LuMgScTiO₆ [R3̄] was studied in r2SCAN meta-GGA, where its magnetic moment equals 0.00 μB per atom.
Within r2SCAN meta-GGA, the ScHfMo₃C₅ (202̄3) surface [P6₃mc] is found to have a surface energy of 2.65 J/m².
the Mo₂Tc₂C₃ (101̄7) surface [P6̄m2] was studied in r2SCAN meta-GGA, where its surface energy equals 3.42 J/m².
Within HSE06 hybrid DFT, fergusonite LuNbO₄ [C2/c] is found to have a computed minimum vertical gap between the valence and conduction bands of 5.32 eV and a computed E_gap with SO coupling of 5.23 eV.